First-principles data

r²SCAN gives Ir2Ga (P2/m, #10) a bulk modulus of 285 GPa.
r²SCAN+rVV10 gives neutral V_Al in Al7Sb5Te3 (R3m, #160) (at the Al-rich extreme) a formation energy of 2.11 eV.
HSE gives In2AlO4F (Pnma, #62) a calculated band gap of 3.50 eV.
r²SCAN+U predicts that K6Fe6SnSi17O48 (P1, #1) has a calculated band gap with spin-orbit coupling of 3.58 eV.
HSE predicts that GdZr6MoO16 (C2, #5) has a calculated band gap of 1.89 eV.
HSE predicts that MgInAsTe (Pmn2_1, #31) has a calculated least direct gap of 1.52 eV and a calculated band gap with spin-orbit coupling of 1.36 eV.
HSE predicts that LiCa5V3O9 (C2/m, #12) has a formation energy of -2.73 eV per atom.
r²SCAN gives WCoNi2 (I4/mmm) a bulk modulus of 259 GPa.
the study of a defect (r²SCAN+rVV10, against HSE06's band edges, with one trapped carrier's self-interaction removed) predicts that Na on Sr's site in SrCa2Te2I2 (R-3m) has a defect's formation energy in mid-gap, under the growth that favours it of 0.25 eV.
r²SCAN predicts that Cu5Sc3In2O10 (P-1, #2) has a net magnetic moment of 0.00 μB per atom.
r²SCAN+rVV10 predicts that CsLi2TlSiO4 (Ima2, #46) has a volume of 14.5 Å³ per atom.
r²SCAN predicts that Sn3O4F4 (C2/c, #15) has an electronic permittivity by r2SCAN of 3.11.
r²SCAN with spin-orbit coupling, by independent particles and with the shift to HSE06's gap, at 589 nm predicts that Pb8Ti15TcO39N (Cm) (gap: HSE06, wavelength: 589, thickness: 500) has a refractive index at 589 nm, if that lies below the direct gap with spin-orbit coupling of 2.28 and a birefringence at 589 nm, if that lies below the direct gap with spin-orbit coupling of 0.109.
r²SCAN gives the (10-1) surface of SrLaMgSbO6 (P21) a surface energy of 1.49 J/m².
r²SCAN+U+rVV10 predicts that a (11-1)-oriented Li4Cr5F30 surface (P-1, #2) has a surface energy of 0.22 J/m².
HSE predicts that PbGe7O16 (C2, #5) (spin polarization neglected) has a calculated band gap of 4.15 eV.